Simulation summary

With DFT-HSE06, we obtain for an O vacancy near the interface of SiO2 on the polar faces of GaN (4.8 Å into amorphous SiO2 from interface 2 (N face, (000-1), of GaN), site bonded to 2 Si) (remark: one site in one model; a metastable level; this method missed its lab check) a (+1/0) charge transition level above the VBM of GaN of 0.94 eV, an E_C − E_t (+1/0, GaN) of 2.27 eV, a Fermi level above the amorphous SiO2 VBM at which charge states +1 and 0 have equal formation energy of 1.97 eV and an energy from the +1/0 transition level up to the amorphous SiO2 CBM of 5.51 eV. Calculations on oxygen vacancy near the interface of (0001)-oriented GaN with Al2O3 (a-Al2O3/GaN(0001) (Ga face) interface 1, site in the a-Al2O3 0.8 Å from the interface, 2 Al + 1 Ga neighbours) with TASK (remark: one site in one model; a lower structure may be missing; the same calculation in HSE06 missed its lab check) yield a (+2/0) charge transition level above the VBM of GaN of 1.64 eV.